Within r²SCAN, CsCl-type CdTm in Pm-3m is found to have a states at the Fermi level of 0.67 per eV per atom.
Ga16Pt9La2 in Immm was studied in r²SCAN, where its states at the Fermi level equals 0.31 per eV per atom.
SnTi3H in Pm-3m was studied in r²SCAN, where its states at the Fermi level equals 0.92 per eV per atom.
Zn2Rh4Sr3 in C2/m was studied in r²SCAN, where its states at the Fermi level equals 0.62 per eV per atom.
Within r²SCAN, Ni3BaAs3 in Pm-3n is found to have a states at the Fermi level of 0.71 per eV per atom.
Within r²SCAN, AuCuHf in P4/mmm is found to have a states at the Fermi level of 0.31 per eV per atom.
Within r²SCAN+rVV10, Bi5Au2Ca4 in P2/m is found to have a states at the Fermi level of 0.38 per eV per atom.
Within r²SCAN, PdAu in C2/m is found to have a states at the Fermi level of 0.53 per eV per atom.
BaGaN in Cm was studied in r²SCAN, where its states at the Fermi level equals 0.34 per eV per atom.
Within r²SCAN, Zn3PdY3Ge2 in P-62m is found to have a states at the Fermi level of 0.36 per eV per atom.
Zn7Ag3Cu2 in P2/m was studied in r²SCAN, where its states at the Fermi level equals 0.21 per eV per atom.
PtIr2La6N in P2_1/c was studied in r²SCAN, where its states at the Fermi level equals 0.80 per eV per atom.
Within r²SCAN, Hf2ZrAg in P4/mmm is found to have a states at the Fermi level of 0.72 per eV per atom.
Within r²SCAN+rVV10, CsMn4S8 in R-3m is found to have a states at the Fermi level of 0.29 per eV per atom.
Within r²SCAN, CoLa2Ge3 in P6/mmm is found to have a states at the Fermi level of 0.47 per eV per atom.
Within r²SCAN, ordered Sr0.5Ca0.5Ga in Cmcm is found to have a states at the Fermi level of 0.92 per eV per atom.